Simulation summary

| compound | space group | case | method | remark | result |
|---|---|---|---|---|---|
| NiW | Pmm2 | - | LDA | - | near-Fermi-level density of states (DOS, window half-width ≈ 0.2 eV) 0.900 states/eV per atom |
| NbSnS2Se2 | Cm | shear strain of +1.8% between the [010] and [100] directions | r2SCAN+D3(BJ) | - | near-Fermi-level density of states (DOS, window half-width ≈ 0.2 eV) 0.412 states/eV per atom; strain energy Es 0.555 meV per atom; τ_shear 0.419 GPa |
| LaBaAlTiO6 | F-43m | - | MACE-MPA-0 (machine-learned potential) | - | heat of formation -3.3 eV atom⁻¹ |
| ordered Zr0.5Ti0.5N | P-6m2 | - | r2SCAN+rVV10 | doubtful: it includes the strain energy of another functional's geometry | heat of formation -1.9 eV atom⁻¹ |
| GeBiSbTe4 | I-4m2 | - | LDA | - | volume per atom 31 Å3/atom |
| HfNbCN | R3m | - | RPBE | - | volume per atom 12 Å3/atom |
| CdPbTeSe | P-6m2 | - | TPSS | - | calculated bandgap energy 0.0 eV |
| Ba2GaNbO6 | Pmm2 | - | PBE | doubtful | me* 0.71 m_e |